{"compound": "Ge2 N4 Si1", "space_group": "Pm", "system": "(001) biaxial strain, ε = +3%", "method": "PBEsol", "remark": "doubtful", "hole effective mass mh* harmonically averaged over directions [m₀]": 1.305, "total energy per atom referenced to zero strain [meV atom⁻¹]": 23.41}
{"compound": "Mo3 Se8 W1", "space_group": "Pmm2", "system": "sheared by +3.6% between the [100] and [010] axes", "method": "PBE", "hole effective mass mh* harmonically averaged over directions [m₀]": 0.856}